formula  space group  case  theory  result
Cs3Sc7S12  P31m  -  r2SCAN+rVV10  average volume per atom 23 A^3/atom
AlAuPd2  I4/mmm  -  r2SCAN  E_f -0.6 eV per atom
Sn2Zr  Fddd  (131) surface  r2SCAN  specific surface energy 1.1 J/m^2
GaZn7CdLiSe2S8  P2_1  -  r2SCAN  bulk modulus K 65 GPa